Task: estimate the DFT (r2SCAN) result for the (101) surface of Sc3Ir2Sn (P4/mmm) (9.0 Å film).
Answer: surface formation energy 1.68 J/m2

Task: estimate the hybrid DFT (HSE06) result for the (0 1 0) surface of BaPd₂Al₅ (Immm, No. 71) (film 18.3 angstroms in thickness) (remark: doubtful: it includes the strain energy of another functional's geometry).
Answer: surface formation energy 1.15 J/m2

Task: estimate the DFT (r2SCAN) result for the (1 0 0) surface of Ca₆IrAg₅ (Cmmm, No. 65) (film 7.6 angstroms in thickness).
Answer: surface formation energy 0.67 J/m2

Q: What does DFT-PBEsol give for the (10-10) surface of RbVBr₃ (P6₃/mmc, No. 194) (film 12.7 angstroms in thickness)?
A: The surface formation energy is 0.09 J/m2.

Q: What does vdW-DF2 give for the (110) surface of CuBi3O6 (P2/m) (9.5 Å film) (remark: doubtful: it includes the strain energy of another functional's geometry)?
A: The surface formation energy is 0.66 J/m2.

Task: estimate the BLYP result for the (1 1 0) surface of dialuminum triselenide (Imm2, No. 44) (film 18.1 angstroms in thickness) (remark: doubtful: it includes the strain energy of another functional's geometry).
Answer: surface formation energy 0.25 J/m2

Task: estimate the DFT-PBEsol result for the (1 1 0) surface of Ba₂CaFeO₆ (Fm-3m, No. 225) (film 11.5 angstroms in thickness).
Answer: surface formation energy 1.06 J/m2

Task: estimate the DFT (r2SCAN) result for the (1 1 0) surface of BaGeP₂ (I-42d, No. 122) (film 5.1 angstroms in thickness).
Answer: surface formation energy 0.47 J/m2

Q: What does DFT (r2SCAN) give for the (11-20) surface of IrRhCoNi (R3m, No. 160) (film 6.6 angstroms in thickness) (remark: doubtful)?
A: The surface formation energy is 2.47 J/m2.

Q: What does rMS-RPBEl give for the (0 0 1) surface of La₃GeS₂ (Immm, No. 71) (film 6.3 angstroms in thickness) (remark: doubtful: it includes the strain energy of another functional's geometry)?
A: The surface formation energy is 0.76 J/m2.

Task: estimate the hybrid DFT (HSE06) result for the (1 1 0) surface of MnFePtNi₃ (P4mm, No. 99) (film 7.4 angstroms in thickness) (remark: doubtful: it includes the strain energy of another functional's geometry).
Answer: surface formation energy 1.65 J/m2

Task: estimate the DFT (r2SCAN) result for the (0001) surface of Fe₃Pt (P6₃/mmc, No. 194) (film 6.4 angstroms in thickness).
Answer: surface formation energy 2.02 J/m2

Q: What does DFT (r2SCAN) give for the (10-10) surface of AuSn2Sb (R-3m) (6.1 Å film)?
A: The surface formation energy is 0.47 J/m2.

Task: estimate the WC result for the (0001) surface of IrZn2Ge (P63/mmc) (16.4 Å film) (remark: doubtful: it includes the strain energy of another functional's geometry).
Answer: surface formation energy 1.20 J/m2

Q: What does hybrid DFT (HSE06) give for the (100) surface of Ru4Ir4Co (I4/mmm) (8.0 Å film) (remark: doubtful: it includes the strain energy of another functional's geometry)?
A: The surface formation energy is 2.68 J/m2.

Task: estimate the HISS+SOC result for the (11-20) surface of Pb₃CdS₂Se₂ (R-3m, No. 166) (film 6.2 angstroms in thickness) (remark: doubtful: it includes the strain energy of another functional's geometry).
Answer: surface formation energy 0.38 J/m2

Q: What does r²SCAN+D3(BJ) give for the (0 1 0) surface of ordered In₀.₂Ga₀.₈As₀.₈Sb₀.₂ (Imm2, No. 44) (film 8.3 angstroms in thickness)?
A: The surface formation energy is 0.76 J/m2.

Task: estimate the DFT-PBEsol result for the (1 0 0) surface of ScMnGe (P4/nmm, No. 129) (film 9.5 angstroms in thickness).
Answer: surface formation energy 1.95 J/m2

Q: What does hybrid DFT (HSE06) give for the (1 1 0) surface of Pb₇S₂Se₂Te₃ (P-1, No. 2) (film 8.5 angstroms in thickness)?
A: The surface formation energy is 0.27 J/m2.

Task: estimate the DFT (r2SCAN) result for the (1 0 0) surface of ordered Cd₀.₂Hg₀.₈Te (Imm2, No. 44) (film 9.2 angstroms in thickness) (remark: doubtful: the cells may differ in a second way, such as a distortion that only some of them made, so their differences needn't come from the stated change).
Answer: surface formation energy 0.17 J/m2

Q: What does MACE-MPA-0 (machine-learned potential) give for the (1 1 0) surface of LiCu₂Si (Fm-3m, No. 225) (film 8.0 angstroms in thickness)?
A: The surface formation energy is 1.07 J/m2.

Task: estimate the DFT-PBEsol result for the (1 0 0) surface of MgCdZn₄O₆ (C2/m, No. 12) (film 19.5 angstroms in thickness).
Answer: surface formation energy 0.94 J/m2

Q: What does DFT (r2SCAN) give for the (11-20) surface of WTi₂SiC₄ (P3m1, No. 156) (film 6.5 angstroms in thickness)?
A: The surface formation energy is 1.98 J/m2.

Q: What does DFT (LDA) give for the (1 1 0) surface of HfZrMoIr (F-43m, No. 216) (film 4.6 angstroms in thickness) (remark: doubtful: it includes the strain energy of another functional's geometry)?
A: The surface formation energy is 2.56 J/m2.